{"compound": "orthorhombic bismuth molybdenum oxide (BiMoO₄)", "space_group": "Pnna", "method": "r2SCAN+rVV10", "ρ_calc [g/cm³]": 7.67, "signed distance to the hull of all other phases (positive above) [meV atom⁻¹]": 59, "atomisation energy per atom [eV/atom]": 5.16, "density of states at the Fermi energy [per eV per atom]": 0.23}